rMGGAC gives tetragonal Cs₂WO₄ (I4̄2m) a me* of 0.66 m_e.
rVV10 predicts that monoclinic ordered SbAsTe₀.₅Se₂.₅ (Cm) (remark: doubtful: the gap is so narrow that the bands may be inverted) has a me* of 0.11 m_e.
PBEsol+U gives trigonal ordered Hg₀.₁₂₅Zn₀.₈₇₅Te (P3m1) a me* of 0.07 m_e.
r2SCAN+D3(BJ) gives Y2LuAlS6 (R3) a me* of 1.04 m_e.
DFT-PBEsol predicts that rhombohedral YScAl₂N₄ (R3m) (remark: doubtful: the gap is so narrow that the bands may be inverted) has a me* of 0.30 m_e.
GAM predicts that tetragonal Li₂LaInO₄ (I4̄2m) has a me* of 0.60 m_e.
DFT (r2SCAN) predicts that InGaAl4P2As4 (Cm) (remark: doubtful) has a me* of 0.33 m_e.
LMBJ gives tetragonal Zn₂SiO₄ (I4̄2m) a me* of 0.47 m_e.
TM gives In2AlGaP2Sb2 (Pm) (remark: doubtful: the gap is so narrow that the bands may be inverted) a me* of 0.07 m_e.
TASK predicts that monoclinic K₂Na₂SiO₄ (C2/m) has a me* of 0.66 m_e.
optB86b-vdW gives Mg2TaN3 (C2/c) a me* of 0.60 m_e.
DFT (r2SCAN) gives monoclinic CaZnP (C2/m) (remark: doubtful) a me* of 0.45 m_e.
r2SCAN+rVV10 gives trigonal ordered Mg₁.₅Hg₀.₅MnSe₃ (P3m1) (remark: not the ground state) a me* of 0.21 m_e.
r2SCAN+rVV10 gives rhombohedral ordered Ga₀.₈Al₀.₂As (R3m) a me* of 0.06 m_e.
DFT (LDA) gives CeSnO4 (P4/nmm) (2 + 2 superlattice) a me* of 0.30 m_e.
HLE17 gives tetragonal AgAl₂AsTe₂ (I4̄m2) a me* of 0.15 m_e.
DFT (r2SCAN) predicts that Li3AgCl4 (I-42m) has a me* of 0.49 m_e.
TASK predicts that monoclinic ordered Hg₀.₂₅Zn₀.₇₅S₀.₂₅Se₀.₇₅ (Cm) has a me* of 0.16 m_e.
vdW-DF3-opt1 gives monoclinic ScPO₄ (P2/c) (remark: doubtful) a me* of 1.24 m_e.
DFT-PBEsol predicts that orthorhombic NaAuS (Cmcm) (remark: doubtful: two programs disagree under PBEsol) has a me* of 0.47 m_e.
EV93 gives tetragonal CsHI₂ (I4/mcm) a me* of 0.74 m_e.
hybrid DFT (HSE06) gives monoclinic ScCuSnS₃ (P2₁/m) a me* of 0.57 m_e.
DFT-PBEsol predicts that trigonal Mg₆Se₅O (P31m) has a me* of 0.20 m_e.
r2SCAN+SOC predicts that monoclinic CsHTe₃ (P2₁) (remark: doubtful) has a me* of 0.56 m_e.
DFT-PBEsol gives rhombohedral CuTaO₃ (R3̄) a me* of 1.98 m_e.
r2SCAN+SOC gives trigonal InAl₂P₂N (P3m1) a me* of 0.12 m_e.
hybrid DFT (HSE06) predicts that orthorhombic CuGeNO (Pmmn) has a me* of 0.30 m_e.
DFT (r2SCAN) gives monoclinic MgP₂O₆ (C2/m) a me* of 0.47 m_e.
DFT (r2SCAN) predicts that orthorhombic Cs₄SnPbSb₄ (I222) (remark: doubtful) has a me* of 2.23 m_e.
DFT-PBEsol gives tetragonal Ba₂GaO₃Cl (P4/nmm) a me* of 0.36 m_e.
DFT (r2SCAN) gives Ag2GeTeO6 (R3) a me* of 0.27 m_e.
SCAN+rVV10 predicts that trigonal ordered Mg₁.₅Zn₀.₅GeO₄ (P3̄m1) has a me* of 0.34 m_e.